DFT results

With HSEsol, we obtain for a (100) slab of orthorhombic SrNiGe2 (Cmmm, #65) (6.2 Å thick film) a calculated bandgap energy of 0.00 eV.